At the DFT (PBEsol) level, the AlInPSb (11-20) surface [R3m, rhombohedral] (film thickness 4.3 Å) shows an ionization energy of 5.32 eV.
According to revPBE+D3(BJ), the Ga2BAs3 (100) surface [Imm2, orthorhombic] (film thickness 3.8 Å) has an ionization energy of 5.07 eV.